Calculated properties

We ran rev-vdW-DF2 on Al(CH3)ClF adsorbed on Al-terminated D023-ZrAl3(110) and found that its change in zero-point energy upon adsorption is 0 eV, its total net Bader charge summed over the adsorbate atoms is -1.06 e, its work function change upon adsorption at one adsorbate per 1.47 nm² is 0.24 eV and its highest harmonic vibrational frequency of the adsorbate is 3002 cm⁻¹. When AlH₂(CH₃) adsorbed on θ-CuAl₂(101) (Al/Cu-terminated) is calculated with rev-vdW-DF2, the change in zero-point energy upon adsorption is 0.07 eV, the total net Bader charge summed over the adsorbate atoms is -0.35 e, the work function change upon adsorption at one adsorbate per 1.41 nm² is -0.09 eV and the highest harmonic vibrational frequency of the adsorbate is 3018 cm⁻¹. When Ni(PF3)4 adsorbed on Al-terminated NiAl(100) is calculated with rev-vdW-DF2 (remark: some starts fell apart, so it may be short-lived), the change in zero-point energy upon adsorption is 0.01 eV, the total net Bader charge summed over the adsorbate atoms is -0.16 e, the work function change upon adsorption at one adsorbate per 1.49 nm² is -0.05 eV and the highest harmonic vibrational frequency of the adsorbate is 890 cm⁻¹. When Ni(tmeda)Cl2 adsorbed on Al-terminated Ni2Al3(10-11) (tmeda: tetramethylethylenediamine) is calculated with rev-vdW-DF2, the change in zero-point energy upon adsorption is -0.03 eV, the total net Bader charge summed over the adsorbate atoms is -2.80 e, the work function change upon adsorption at one adsorbate per 1.93 nm² is -0.59 eV and the highest harmonic vibrational frequency of the adsorbate is 3063 cm⁻¹. We ran rev-vdW-DF2 on adsorbed AlHF₂ on Pt(111) and found that its change in zero-point energy upon adsorption is 0 eV, its total net Bader charge summed over the adsorbate atoms is 0.06 e, its work function change upon adsorption at one adsorbate per 1.29 nm² is 0.31 eV and its highest harmonic vibrational frequency of the adsorbate is 1848 cm⁻¹. When cyclo[CH2CH2CH2CH2CHCH] adsorbed on Si/Ti-terminated Ti5Si3(0001) is calculated with rev-vdW-DF2 (remark: the program warned about an electronic state), the change in zero-point energy upon adsorption is -0.02 eV, the total net Bader charge summed over the adsorbate atoms is -0.91 e, the work function change upon adsorption at one adsorbate per 1.44 nm² is -0.68 eV and the highest harmonic vibrational frequency of the adsorbate is 2988 cm⁻¹.